Calculated properties

Crystal & Symmetry & Functional & Result \\
\hline
Bi5Ga2O12 & C2/m & r²SCAN & imaginary part of the interband dielectric function averaged over 800–2500 nm 1.8; volume-normalized absorption cross-section of a small spherical particle in water, averaged over λ = 700–1350 nm 2.32 μm² per μm³; volume-normalized absorption cross-section of a small spherical particle in water, averaged over λ = 400–700 nm 8.4 μm² per μm³ \\
Sr$_4$(CN$_2$)N$_2$ & Pnma & HSE06 & calculated minimum direct band gap 2.31 eV; calculated electronic band gap E$_g$ with SOC included 2.21 eV; D$_{calc}$ 4.08 g/cm^3; energy relative to competing phases -2 meV per atom \\